{"compound": "Ru₂PtAl₃", "space_group": "Cmmm, #65", "method": "PET-OMAD-S (machine-learned potential)", "remark": "without LO-TO splitting", "top optical phonon [cm-1]": 350}
{"compound": "sodium orthovanadate (Na₃VO₄)", "space_group": "P4̄3m, #215", "method": "DFT-PBEsol", "bulk modulus [GPa]": 52}
{"compound": "manganese monogermanide (MnGe)", "space_group": "P6/mmm, #191", "system": "in the MnSn lattice", "method": "DFT-PBEsol", "lowest optical phonon at the zone centre (negative if imaginary) [cm⁻¹]": 105.9}
{"compound": "BaSrZnMoO6", "space_group": "F-43m", "method": "DD-PBE0", "theoretical band gap [eV]": 3.97}
{"compound": "ZrNi₂Al", "space_group": "P6₃/mmc, #194", "method": "DFT-r2SCAN", "energy of formation [eV/atom]": -0.64}
{"compound": "MgAl₂GeO₆", "space_group": "R3, #146", "method": "HSE06+BSE", "refractive index at 589 nm with excitons": 1.862}
{"compound": "CdIn2SiAs4", "space_group": "I-42m", "method": "SG4", "volume [Å³/atom]": 25.8}
{"compound": "TiCu₂Ga", "space_group": "P4/mmm, #123", "method": "DFT-PBEsol", "theoretical band gap [eV]": 0.00}